Crystal  System  Method  Result
gaseous AuMe(OH2)  -  PBE0-D3(BJ)  distance from the central Au to the ligand C atom 1.997 Å; distance from the central Au to the ligand O atom 2.228 Å; IAO atomic charge at the Au centre 0.20 e; net atomic charge of the central gold atom by Bader partitioning 0.05 e
gaseous AuMe2⁻  singlet, anion of: dimethylgold  ωB97X-D3(BJ)  central atom–ligand distance d(Au–C) 2.103 Å; C-Au-C bond angle 180 degrees